formula & method & remark & result \\
\hline
HfB$_{12}$(110)/RuSb$_{2}$(110) interface & r2SCAN+rVV10 & - & d$_{min}$ (film–substrate) 2.20 Å; interface dipole (ID) 0.63 eV \\
P21/m Nb2Se3(10-1) on P-3m1 La2O3(0001) & r2SCAN+rVV10 & this method failed a lab check: work of separation & work of separation 0.79 J/m2 \\